Computed values

Compound  Symmetry  Method  Remark  Energy of formation [eV per atom]
tetragonal Ti<sub>8</sub>W  I4/mmm  DFT-HSE06  -  0.16
Li2SiSe2S  Cmc21  MACE-MPA-0 (machine-learned potential)  -  -0.92
rhombohedral InGa<sub>6</sub>P<sub>5</sub>As<sub>2</sub>  R3m  vdW-DF-C09  doubtful: it includes the strain energy of another functional's geometry  -0.30
monoclinic As<sub>2</sub>Te<sub>5</sub>  C2/m  LAK  doubtful: it includes the strain energy of another functional's geometry  0.13
ZnSnSb2  I-42d  r2SCAN-L  doubtful: it includes the strain energy of another functional's geometry  -0.11
Fe7Sn  I4/mmm  RPA@PBEsol  doubtful: it includes the strain energy of another functional's geometry  -0.02
rhombohedral CsKInBi  R3m  DFT-HSE06  -  -0.23
trigonal Fe<sub>3</sub>Ni<sub>2</sub>  P-3m1  mBEEF  doubtful: it includes the strain energy of another functional's geometry  0.18
Hf2MnSe4  C2/m  DFT-PBEsol  -  -1.08
monoclinic C<sub>28</sub>H<sub>32</sub>HgO<sub>9</sub>  C2  rVV10  -  -0.37
trigonal LaPtGaO<sub>6</sub>  P312  MACE-MPA-0 (machine-learned potential)  -  -1.76
tetragonal Ag<sub>7</sub>Pd<sub>2</sub>  I4/mmm  DFT-PBEsol  -  -0.03